formula; space group; system; theory; remark; result
Σ37 (610)[001] symmetric tilt grain boundary in fcc Ag; -; -; RPBE; not checked against measurements; work of separation (W_sep) 0.90 J m⁻²
surface reaction HCOO_ads → CO2_ads + H_ads on single-crystal Mo(111); -; -; rev-vdW-DF2; not checked against measurements; energy of reaction with all species adsorbed separately -0.33 eV
silicon (Si); Fd-3m; Mg_i at the 30° Shockley partial, Burgers vector 1/6⟨112⟩, line along ⟨110⟩, glide plane (111), core structure: glide set, with its core atoms paired along the line, one defect per 15.4 Å of line; DFT (r2SCAN); -; "shortest interatomic distance from Mg in the bulk crystal (charge state +2) 2.5 Å; Lowdin charge of Mg, bulk defect in charge state +2 1.61 e"
Ir(111)-(2×2)-O (θ = 1/4, fcc sites); -; "surface Ir atom (bonded to 9 Ir, and to C of the adsorbate; 1.2 Å below the adsorbate-free surface's top heavy atom) beside reacted ZnMe2 (split into CH3Zn (on Ir) and CH3 (on Ir)), areal coverage of 0.98 per square nanometer"; PBEsol ΔSCF on r2SCAN+rVV10 geometries; "its lab check passed, but had no case like this; other products may be lower"; "Ir 4f7/2 core-level binding energy relative to EF (calibrated against one experimental peak) 60.37 eV; Ir 4f7/2 binding energy shift relative to the substrate peak -0.44 eV"
reaction RuO(MeCp)* → Ru(MeCp)* + O* on Ru(0001); -; -; rev-vdW-DF2; -; "breaking Ru-O bond distance at the TS 2.61 Å; TS imaginary mode frequency with a frozen slab (absolute value) 93 cm-1; net adsorbate charge at the transition state from Bader analysis -0.57 e; E_ZPE(TS) − E_ZPE(IS) -0.02 eV"
SiC; P63mc; 4H polytype, in biaxial tension in (10-10), equal strains in the plane, free along its normal; DFT (r2SCAN); past the first instability in r2SCAN; "ΔV/V0 at 16% biaxial strain 30.4 %; ΔV/V0 at 18% biaxial strain 34.5 %; ΔV/V0 at 20% biaxial strain 38.6 %; ΔV/V0 at 22% biaxial strain 42.6 %; ΔV/V0 at 24% biaxial strain 46.6 %"
bare W(110); -; ordered monolayer of the carboxylic acid C9H18O2 (R-COOH → RCOO* + ½ H2, R = octyl); r2SCAN+rVV10 on rev-vdW-DF2 geometries; "not checked against measurements; a small difference, which magnifies errors; at one density or more, a carboxylate has bent over, and binds through its carbon too"; "ΔE per added molecule (3.54 → 4.04 molecules/nm², ΔE < 0 favorable) -1.8 eV; ΔE per added molecule (4.04 → 4.72 molecules/nm², ΔE < 0 favorable) -3.1 eV"
peroxide center from intrinsic hole trapping (q = +2) in InGaZnO4 quenched to the amorphous state at 3 K/ps; -; -; HISS; "a learned potential made the glass; not checked against measurements, and a related check on crystals missed"; "standard deviation of the (+2/0) charge transition level across sites at the top of the valence band 0.18 eV; standard deviation of the (+2/0) charge transition level above the VBM, across sites at the top of the valence band 0.16 eV"
SF6 on a free-standing graphene monolayer; -; molecular adsorbate, areal density 0.77 nm⁻²; RPBE-D3//r2SCAN+rVV10; not checked against measurements; E_ads (negative for stable adsorption) -0.18 eV
the reaction Mo(NH3)F* → MoF* + NH3* on Mo/N-terminated β-Mo2N(001); -; -; rev-vdW-DF2; "this method puts whole depositions too far uphill; the program warned about an electronic state"; energy of reaction with all species adsorbed separately -0.39 eV
reaction of Al(CH3CH(CH2)CH3)3Cl* with RuCl(CO)3* to form Al(CH3CH(CH2)CH3)2Cl* and Ru(CH3CH(CH2)CH3)Cl(CO)3* on aluminum-terminated RuAl(100); -; -; rev-vdW-DF2; this method puts whole depositions too far uphill; energy of reaction with all species adsorbed separately 0.35 eV
single N-for-O substitution in an amorphous oxide with cation composition In:Ga:Zn = 1:1:4; -; in place of an O atom that was bonded to two Ga (1.84, 1.88 Å) and two Zn (2.02, 2.25 Å); DFT (r2SCAN); "a learned potential made the glass; not checked against measurements, and a related check on crystals missed; one site in one model; includes a lasting rearrangement of the glass"; "reaction energy ΔE for V_O (charge 0) + ½N2 → filled site (charge -1) with EF at the conduction band minimum (negative if favourable) 0.27 eV; reaction energy ΔE for V_O (charge +2) + ½N2 → filled site (charge -1) with EF at the conduction band minimum (negative if favourable) 0.42 eV"
Pd5InSe; P4/mmm; r2SCAN lattice parameters and atomic positions; DFT (r2SCAN); -; "resistivity–mean free path product for transport along a, constant-λ approximation 19.3 ×10⁻¹⁶ Ω m²; ρ₀λ product along c (constant mean free path approximation) 18.5 ×10⁻¹⁶ Ω m²; ρλ (constant λ, from direction-averaged σ) 19.0 ×10⁻¹⁶ Ω m²"
the gas-phase reaction TiCl3(SH) → TiCl3 + SH; -; -; ωB97M-V//PBE0-D3(BJ); "not checked against measurements; unsure, as CCSD(T) disagrees"; "ΔH_diss(298 K) of the bond 247.0 kJ mol⁻¹; Gibbs energy change on reaction at 298 K and 1 bar 205 kJ mol⁻¹; Gibbs energy change on reaction at 500 K and 1 bar 176 kJ mol⁻¹; Gibbs energy change on reaction at 700 K and 1 bar 148 kJ mol⁻¹"
amorphous 1:3:2 indium-gallium-zinc oxide; -; "Ga atom (neighbours O at 1.81, 1.88, 1.92 and 1.92 Å; H at 2.00 Å; nearest metal Ga at 2.86 Å; 1.89 Å from the defect) at an O vacancy holding one H (charge 0; as H on metal; the missing O was bonded to 3 Ga; nearest metals Ga at 1.9 Å, Ga at 1.9 Å, Ga at 2.5 Å, Ga at 3.3 Å and Ga at 3.3 Å)"; LAK on r2SCAN geometries; "a learned potential made the glass; this form is never the stable one in HSE06"; "s-like net spin within the atom's PAW radius 0.004 electrons; on-site p spin magnetisation within the PAW radius 0.004 electrons; d component of the site-projected spin magnetisation (PAW sphere) 0.002 electrons"
(0001) surface of β-Si3N4 terminated by NH2 (6.0 nm⁻²) and NH (6.0 nm⁻²); -; "etch step (*N)2SiF2 + HCOOH(g) → (*N)SiF2(OCHO) + *NH (HCOOH breaking the Si-N back bond; once the site has reacted with 1 HF; the site also has a dative bond to *NH2), computational cell spanning 1.50 nm² in the surface plane"; transition-state theory on HSE06-D3(BJ)//r2SCAN+rVV10 with a ωB97M-V cluster correction; r2SCAN+rVV10 missed its lab check on barriers; "log10 of the forward rate per vacant site (s⁻¹) from the gas at a reactant partial pressure of 1 Torr and 250 °C -25.4; log10 of the forward rate per vacant site (s⁻¹) from the gas at a reactant partial pressure of 1 Torr and 600 °C -15.4; base-10 logarithm of the first-order rate constant in s⁻¹ for reaction of the adsorbed reactant at 25 °C -44.4; base-10 logarithm of the first-order rate constant in s⁻¹ for reaction of the adsorbed reactant at 250 °C -20.6; base-10 logarithm of the first-order rate constant in s⁻¹ for reaction of the adsorbed reactant at 600 °C -7.9"
amorphous 1:3:6 indium-gallium-zinc oxide; -; "O atom (neighbours Zn at 1.85 Å (which has 3 O), Zn at 1.90 Å (4 O), Zn at 1.94 Å (4 O); 2.64 Å from the defect) at an O vacancy holding one H (charge +1; as H on metal; the missing O was bonded to 1 In, 1 Ga and 1 Zn; nearest metals Ga at 2.0 Å, Zn at 2.3 Å, In at 2.7 Å, Zn at 3.3 Å and Zn at 3.5 Å)"; DFT (r2SCAN); "such values missed their lab check; a learned potential made the glass; includes a lasting rearrangement of the glass"; "¹⁷O NMR quadrupolar coupling parameter C_Q 3.96 MHz; asymmetry ηQ of the quadrupole coupling tensor 0.80"
cubic boron nitride; -; Co interstitial (Co_i); DFT (r2SCAN); a lower state may be missing; "number of unpaired electrons in the +3 charge state 0.0; number of unpaired electrons in the +2 charge state 1; number of unpaired electrons in the +1 charge state 2; number of unpaired electrons in the 0 charge state 1; number of unpaired electrons in the -1 charge state 0.0; on-site magnetic moment of Co in the +2 charge state, integrated over the PAW sphere 0.82 Bohr magnetons"
clean GaAs(111)B-(2×2) surface; -; reaction Ga(CH3)3(g) → Ga(CH3)2* + CH3* (dissociative adsorption) at two atoms of one trimer (bare As and bare As), cell cross-section 1.66 nm² parallel to the surface; ωB97M-V//r2SCAN+rVV10; not checked against measurements; "E_ads before reaction (negative = bound) -0.56 eV; reaction energy for the lowest-energy site found, from separated reactants to product -0.97 eV"
monoclinic hafnia; -; B interstitial (B_i), spin magnetic moments of 0 and 1 μB in charge states +1 and 0, respectively; DFT (r2SCAN); one charge is never the lowest (negative U); "mass-weighted lattice relaxation ΔQ between the +1 and 0 charge states 2.48 amu^½ Å; largest atomic displacement between the +1 and 0 charge states 0.21 Å"
gaseous SnHF⁻; -; doublet, anion of: fluorohydridotin; ωB97X-D3(BJ); -; "harmonic vibrational frequency of mode 1 of 3 (ascending order) 459 cm-1; harmonic vibrational frequency of mode 2 of 3 (ascending order) 580 cm-1; harmonic vibrational frequency of mode 3 of 3 (ascending order) 1563 cm-1"
gas-phase reaction [AlMe2(SMe)]2 → 2 AlMe2(SMe); -; -; r2SCAN-D4//PBE0-D3(BJ); not checked against measurements; enthalpy change of dissociation at 298 K 182.6 kJ mol⁻¹
tetragonal rutile tin dioxide; -; interstitial O (O_i), q = +1, C1 with pseudo-C2 symmetry; DFT (r2SCAN); -; "d(O–O) at the defect 1.335 Å; net integrated spin magnetization 1 Bohr magnetons"
the gas-phase reaction WO2(OtBu)2 → WO2(OtBu) + OtBu; -; -; PBE0-D3(BJ); -; "r(W-O), leaving ligand, reactant geometry 1.856 Å; total WMBO to the leaving ligand 0.92; relaxed force constant of the breaking bond 449 N/m; Σq_Bader over the atoms of the leaving ligand, reactant state -0.52 e; ΔE_elec for dissociation into unrelaxed fragments 484 kJ mol⁻¹"